| crystal | case | theory | distance from Zr to Sb (the 4 nearest Sb) [Å] | stretching force constant between Zr and Sb (the 4 nearest Sb) [eV/Å²] |
|---|---|---|---|---|
| B3 aluminium antimonide | zirconium on the aluminum site (Zr_{Al}), charge state +1 | PBEsol | 2.79 | 6.7 |